DFT results

Formula & Symmetry & Functional & Bulk elastic modulus [GPa] \\
\hline
Mg$_2$GaBiN$_4$ & Pmc2$_1$ & PET-OMAD-S+D3(BJ) (machine-learned potential) & 128 \\
CsPbIBr$_2$ & Pmn2$_1$ & PET-MAD-S 1.6 (machine-learned potential) & 14 \\
In3Ga2Te3Se2 & I4/mmm & r2SCAN & 51 \\
Th$_4$N$_2$Bi$_2$SO & C222 & MACE-MPA-0 (machine-learned potential) & 71 \\